Computed values

crystal & space group & system & method & remark & surface energy [J/m2] \\
\hline
monoclinic CsVS$_2$ & C2/c, monoclinic & (001) face, 10.3 Å film & PET-OMat-S (machine-learned potential) & - & 0.6 \\
monoclinic La$_3$In$_2$Ga$_2$ & C2/m, monoclinic & (010) face, 6.2 Å film & r²SCAN & - & 1.0 \\
NaAg2AsO4 & I-42m & (100) surface, 7.4 Å film & HSE & - & 0.7 \\
monoclinic La$_4$Bi$_2$AsN$_2$ & C2/m, monoclinic & (010) face, 4.2 Å film & GGA-PBEsol & - & 0.7 \\
tetragonal HfNi$_2$Cu & I4/mmm, tetragonal & (100) face, 3.8 Å film & r²SCAN & - & 2.3 \\
tetragonal Sr$_2$Fe$_2$OSe$_2$F$_2$ & I4/mmm, tetragonal & (100) face, 6.0 Å film & PET-OMat-S (machine-learned potential) & - & 0.8 \\
rhombohedral LuCuO$_2$ & R$\bar{3}$m, rhombohedral & (11$\bar{2}$0) face, 6.8 Å film & r²SCAN & - & 1.2 \\
tetragonal ordered Mg$_{0.2}$Zn$_{0.8}$Sc & P4/mmm, tetragonal & (101) face, 9.7 Å film & r²SCAN & - & 1.5 \\
tetragonal TiTaWAl & P4mm, tetragonal & (110) face, 9.2 Å film & HSE & doubtful: it includes the strain energy of another functional's geometry & 2.5 \\
tetragonal IrAuSn$_4$ & P4/mmm, tetragonal & (101) face, 15.0 Å film & r²SCAN & - & 0.5 \\
trigonal EuCd$_2$Sb$_2$ & P$\bar{3}$m1, trigonal & (10$\bar{1}$1) face, 10.7 Å film & PET-OMat-S (machine-learned potential) & - & 0.3 \\
Y3NiSn5 & P-62m & (10-10) surface, 19.9 Å film & r²SCAN+rVV10 & - & 0.7 \\
orthorhombic SrMgPd & Pnma, orthorhombic & (100) face, 15.0 Å film & r²SCAN+D3(BJ)-ATM & - & 1.0 \\
monoclinic Y$_3$RhNi & P2$_1$/m, monoclinic & (010) face, 3.9 Å film & HSE & doubtful: it includes the strain energy of another functional's geometry & 1.0 \\
CaMgAu2 & R-3m & (11-20) surface, 9.3 Å film & r²SCAN & - & 0.9 \\
monoclinic MgY$_2$HfO$_6$ & P2$_1$/c, monoclinic & (010) face, 8.5 Å film & r²SCAN+D3(BJ) & - & 1.8 \\